Simulation summary

At the rev-vdW-DF2 level, 2H-WTe2 in P63/mmc shows an average volume per atom of 25.5 Å3/atom.